[r2SCAN] Li2Cu3 (I4/mmm), (110) surface: surface formation energy = 1.0 J m⁻²
[r2SCAN] cobalt disulfide (Pa3̄): magnetic moment = 0.3 μB per atom [lab value: saturation moment per atom 0.3 μB (pyrite)]
[r2SCAN] D019 Fe3Ga (P63/mmc), (11-20) surface: E_vac − EF = 4.2 eV
[r2SCAN] α-CaAlF5 (C2/c), (010) surface: surface formation energy = 0.7 J m⁻²
[r2SCAN] vanadium aluminum boride (V₂AlB₆) (P6/mmm): incompressibility = 249 GPa
[HSEsol] Ca₂Cd₂TeSe₃ (C2): cell volume per atom = 33 A^3/atom
[Meep, on r2SCAN with the gap of VASP's r2SCAN+rVV10] tricobalt tetrasulfide (Fd3̄m), gap: own, wavelength: 248, period: 100, width: 30, height: 150: 248 nm extinction ratio as a wire-grid polarizer = 20.4 dB, wire-grid polarizer transmittance at 248 nm = 43 %
[r2SCAN] ZnAlAsSe (011̄8) (R3m): surface formation energy = 0.7 J m⁻²
[r2SCAN] silver zirconium telluride (Ag₃ZrTe₄) (P4̄3m), (100) facet: E_vac − EF = 5.1 eV
[HSE06] barium zinc arsenide (Ba₂ZnAs₂) (Ibam): computed min. direct gap = 1.36 eV
[r2SCAN] Er-Fe-Al compound ErFe₂Al (Pmma): mass density = 7.53 g/cm³, formation energy ΔEcp relative to the most competing phases = -2 meV/atom, electronic density of states at the Fermi level N(EF) = 0.48 per eV per atom
[HSE06] germanium monoxide (P2₁2₁2₁): computed min. direct gap = 1.49 eV
[r2SCAN, at 0 K, by one route] NaYMgMoO₆ (P2₁): spontaneous electric polarisation (Ps) = 21.0 μC cm⁻²
[r2SCAN+rVV10] silver magnesium fluoride (AgMgF₃) (R3̄c): cell volume per atom = 12 A^3/atom
[r2SCAN] La-Cu-In compound La₂CuIn₈ (P4/mmm): ΔEf = -0.4 eV per atom
[r2SCAN, harmonic] Zr₂AlN MAX phase, element: Al: square root of the one-axis MSD of aluminum atoms at 298 K calculated with the r²SCAN functional = 0.099 Å
[r2SCAN+D4] As4Te3Se3 (R3m): incompressibility = 34 GPa
[r2SCAN+rVV10] cadmium titanium oxide (CdTi₂O₅) (Cmcm): incompressibility = 178 GPa
[linear response in r2SCAN] Ru-Ga compound RuGa₁₂ (Im3̄m): electron-phonon interaction constant λ = 0.43
[r2SCAN] dysprosium phosphide (Dy₄P₃) (R3̄m): mass density = 7.08 g/cm³, electronic density of states at the Fermi level N(EF) = 0.26 per eV per atom
[r2SCAN] Mg-Rh-Ag compound Mg₆RhAg₅ (Immm): mass density = 6.26 g/cm³, formation energy ΔEcp relative to the most competing phases = 10 meV/atom, energy of cohesion = 2.76 eV per atom, electronic density of states at the Fermi level N(EF) = 0.31 per eV per atom
[r2SCAN+rVV10] silver vanadium telluride (Ag₃VTe₄) (P4̄3m): ΔEf = -0.1 eV per atom
[HSE06+D3] lead hafnate (R3̄): highest zone-centre vibrational wavenumber from HSE06, excluding the LO shift = 679 1/cm, fraction of the total IR intensity in the strongest line (HSE06) = 41 %, band strength A of the most intense infrared absorption with the HSE06 hybrid functional = 2176 km/mol per formula unit, ΣI_IR/V (all modes, HSE06) = 66.23 km/mol per Å³, HSE06 frequency of the most intense IR mode = 395 1/cm
[r2SCANh] Ba8Ti3Nb4O24 (P-3m1) (remark: without LO-TO splitting): maximum zone-center phonon frequency (no LO-TO splitting) = 879 1/cm